hydrogen interstitial (H_i) in a-In-Ga-Zn-O with In:Ga:Zn = 3:1:2, 168-atom sample no. 2 by r²SCAN + transition-state theory (remark: a learned potential made the glass; not checked against measurements) → D_H/D_D at 100 °C 1.3, D_H/D_D at 200 °C 1.2, D_H/D_D at 300 °C 1.2, D_H/D_D at 400 °C 1.3
H at an interstitial site in amorphous InGaZnO4 formed by cooling at 270 K/ps, 168-atom sample no. 2 by r²SCAN + transition-state theory (remark: a learned potential made the glass; not checked against measurements) → D_H/D_D at 100 °C 2.7, D_H/D_D at 200 °C 2.1, D_H/D_D at 300 °C 1.8, D_H/D_D at 400 °C 1.6
H interstitial in amorphous In-Zn-O (In:Zn = 5:1), 174-atom sample no. 6 by r²SCAN + transition-state theory (remark: a learned potential made the glass; not checked against measurements) → D_H/D_D at 100 °C 1.6, D_H/D_D at 200 °C 1.5, D_H/D_D at 300 °C 1.5, D_H/D_D at 400 °C 1.4
interstitial H in amorphous In-Ga oxide (In:Ga = 1:1), 180-atom sample no. 3 by r²SCAN + transition-state theory (remark: a learned potential made the glass; not checked against measurements) → D_H/D_D at 100 °C 2.8, D_H/D_D at 200 °C 2.1, D_H/D_D at 300 °C 1.9, D_H/D_D at 400 °C 1.7